monolayer GaS supported by a polar CuGaP2Se6 monolayer, √3×√3 on 1×1, 30° twist, polar layer lattice-matched by strain, its polarization P directed toward GaS, contact at its Cu-side surface / rev-vdW-DF2 (remark: not checked against measurements) / electrostatic potential step (vacuum above minus below): 0.239 V
2D heterojunction of monolayer HfSe2 and polar α-In2Se3-structured monolayer In2Te3, 2×2/√3×√3 stacking, 30° rotation, mismatch taken up by the polar layer, its sixfold-coordinated side facing HfSe2 and its dipole pointing away / optB86b-vdW (remark: not checked against measurements) / electrostatic potential step (vacuum above minus below): -0.947 V